{"formula": "clean (111) face of CoSi2 exposing a Si-Co-Si triple layer", "case": "reaction HfCl4 → HfCl3* + Cl*, simulation cell cross-section 1.10 nm²", "xc": "RPBE//r²SCAN+rVV10", "remark": "r2SCAN+rVV10 missed its lab check on barriers; a higher saddle may lie on the way; an unconfirmed saddle", "activation barrier from the adsorbed state [eV]": -0.07, "transition-state energy relative to the separated reactants [eV]": 0.49}